First-principles data

| compound | case | functional | remark | oxygen-17 quadrupolar coupling C_Q [MHz] |
|---|---|---|---|---|
| low-density amorphous InGaZnO4 (5.53 g/cm³) | O atom (bonded to 2 Ga and 1 Zn; 3.38 Å from the defect) at an O vacancy holding one H (charge +1; as H on metal; the missing O was bonded to 1 Ga and 3 Zn; nearest metals Ga at 1.9 Å, Zn at 2.1 Å, Zn at 2.7 Å, Zn at 3.3 Å and Zn at 3.4 Å) | HSE06 on r2SCAN geometries | such values missed their lab check; a learned potential made the glass | 5.58 |